At the rev-vdW-DF2 level, Li2AgGe (Fm-3m) shows a density of states within about 0.2 eV of the Fermi level of 0.296 states/eV per atom and a mean Fermi velocity of 9.970 10⁵ m/s.
According to vdW-DF-cx, the (010) surface plane of TaTiSi2 (P-6m2) (5.8 Å film) has a density of states within about 0.2 eV of the Fermi level of 0.759 states/eV per atom.
At the DFT (PBEsol) level, the (100) surface plane of MnTiSi2 (Pmn21) (3.8 Å film) shows a density of states within about 0.2 eV of the Fermi level of 1.017 states/eV per atom, a spin polarisation near the Fermi level of 4.61 % and a largest spin moment on one atom of 2.015 μB.
At the r2SCAN meta-GGA level, the (100) surface plane of NiRuGe2 (P21) (4.8 Å film) shows a density of states within about 0.2 eV of the Fermi level of 0.411 states/eV per atom.
According to DFT (PBE), SnGe2 (P-3m1) has a density of states within about 0.2 eV of the Fermi level of 0.065 states/eV per atom.
At the DFT (PBE) level, the (001) surface plane of Co5Ru (P2/m) (6.2 Å film) (remark: doubtful) shows a density of states within about 0.2 eV of the Fermi level of 1.372 states/eV per atom.
At the r2SCAN meta-GGA level, the (001) surface plane of Co3Ir2 (Immm) (19.4 Å film) shows a density of states within about 0.2 eV of the Fermi level of 1.112 states/eV per atom, a spin polarisation near the Fermi level of -35.62 % and a largest spin moment on one atom of 2.078 μB.
According to PBE+D3(BJ), an isolated sheet of Sn3TaSe8 (P2/m) (2 layers) has a density of states within about 0.2 eV of the Fermi level of 0.166 states/eV per atom.
According to DFT (PBE), the (100) surface plane of AuScGe (P4/nmm) (4.8 Å film) has a density of states within about 0.2 eV of the Fermi level of 0.652 states/eV per atom.
At the DFT (PBEsol) level, SnHfS4 (C2/m) (remark: doubtful) shows a density of states within about 0.2 eV of the Fermi level of 0.091 states/eV per atom.
At the DFT (PBEsol) level, the (010) surface plane of ordered W0.5Mo0.5 (Cmmm) (13.5 Å film) shows a density of states within about 0.2 eV of the Fermi level of 0.684 states/eV per atom.
According to PW91, VTaC2 (P4/mmm) has a density of states within about 0.2 eV of the Fermi level of 0.497 states/eV per atom and a mean Fermi velocity of 5.232 10⁵ m/s.
At the optB88-vdW level, the (0001) surface plane of Rh3Si2 (P-3m1) (10.1 Å film) shows a density of states within about 0.2 eV of the Fermi level of 0.551 states/eV per atom.
According to DFT (PBEsol), rock-salt ZrN has a density of states within about 0.2 eV of the Fermi level of 0.322 states/eV per atom and a mean Fermi velocity of 10.45 10⁵ m/s.
At the DFT (PBEsol) level, the (100) surface plane of FeB-type HfSi (6.8 Å film) (remark: doubtful) shows a density of states within about 0.2 eV of the Fermi level of 0.479 states/eV per atom.
At the DFT (PBEsol) level, the (110) surface plane of B2 AlCo (Pm-3m) (8.1 Å film) shows a density of states within about 0.2 eV of the Fermi level of 0.757 states/eV per atom.
According to DFT (PBE), the (10-10) surface plane of Hf3CN2 (P-3m1) (11.2 Å film) has a density of states within about 0.2 eV of the Fermi level of 0.256 states/eV per atom.
At the rVV10 level, the (001) surface of AuGa (Pnma) (9.5 Å film) shows a density of states within about 0.2 eV of the Fermi level of 0.364 states/eV per atom.
At the r2SCAN meta-GGA level, the (100) surface plane of orthorhombic IrSi (5.6 Å film) shows a density of states within about 0.2 eV of the Fermi level of 0.774 states/eV per atom.
According to r2SCAN meta-GGA, the (110) surface plane of CuMnAl2 (P4/mmm) (5.9 Å film) has a density of states within about 0.2 eV of the Fermi level of 0.475 states/eV per atom, a spin polarisation near the Fermi level of -52.03 % and a largest spin moment on one atom of 3.409 μB.
At the rSCAN level, the (100) surface of Ti2SiGe (Pmn21) (5.5 Å film) shows a density of states within about 0.2 eV of the Fermi level of 0.460 states/eV per atom.
At the DFT (PBE) level, the (101) surface of BaNi2P2 (I4/mmm) (3.8 Å film) (remark: doubtful) shows a density of states within about 0.2 eV of the Fermi level of 0.382 states/eV per atom.
At the PBE+D3(BJ) level, an isolated sheet of SnCdS3 (R3m) (1 layer) shows a density of states within about 0.2 eV of the Fermi level of 0.343 states/eV per atom.
According to DFT (PBEsol), the (110) surface plane of Zn2Th3La (Fmm2) (7.3 Å film) has a density of states within about 0.2 eV of the Fermi level of 1.298 states/eV per atom.